First-principles data

Within DD-PBE0 on HSE06 geometries, Ca in an interstitial position in diamond cubic elemental silicon [Fd-3m, #227] (charge +1, spin 1/2, about C3v symmetry, nucleus: Si with 4 Si at 2.36 Å, 7.07 Å from the atom with the most spin, mean of 3 alike) (remark: probably depends on the cell's size; the isotropic part lacks core polarization) is found to have an A_iso(²⁹Si) of -15.6 MHz and a b(²⁹Si) (A∥ = a + 2b) of -0.12 MHz.
Within PBEsol on HSE06 geometries, a Cu dopant on a Si site in 4H-carborundum (4H polytype, charge 0, spin 3/2, on the hexagonal site of Si, about C3v symmetry, nucleus: Si with 4 C at 1.86 to 1.90 Å, 3.1 Å from the atom with the most spin, mean of 3 alike) (remark: the isotropic part lacks core polarization) is found to have an A_iso(²⁹Si) of 1.95 MHz and a b(²⁹Si) (A∥ = a + 2b) of -0.65 MHz.
Within DD-PBE0 on HSE06 geometries, a complex of H in an interstitial position and H in an interstitial position in β-trisilicon tetranitride (charge -1, spin 1/2, about Cs symmetry, nucleus: Si with 4 N at 1.74 to 1.85 Å, with the most spin, mean of 2 alike) (remark: this charge is never the stable one; the isotropic part lacks core polarization) is found to have an A_iso(²⁹Si) of -79.5 MHz and a b(²⁹Si) (A∥ = a + 2b) of -24.1 MHz.
Within DD-PBE0 on HSE06 geometries, a complex of a Mg dopant on a Si site and a N dopant on an O site in α-quartz silicon dioxide [P3_221, #154] (charge +1, spin 1, about C1 symmetry, nucleus: Si with 3 O at 1.59 to 1.60 Å and 1 N at 1.93 Å, 1.93 Å from the atom with the most spin) (remark: the isotropic part lacks core polarization) is found to have an A_iso(²⁹Si) of -15.0 MHz and a b(²⁹Si) (A∥ = a + 2b) of -2.60 MHz.